Simulation summary

Calculations on a silicon–nitrogen defect pair (Si_Hf–N_i) in baddeleyite-type HfO2 (charge 0, spin 1/2, about C1 symmetry, nucleus: O with 1 N at 1.33 Å and 2 Hf at 2.14 to 2.15 Å, 1.33 Å from the atom with the most spin) with r²SCAN on HSE06 geometries (remark: this charge is never the stable one; in a test radical the isotropic part was over 25% off the all-electron value) yield an a_iso(¹⁷O) of -26.7 MHz and an axial component of the ¹⁷O hyperfine tensor, (A∥ − A_iso)/2 of -31.8 MHz.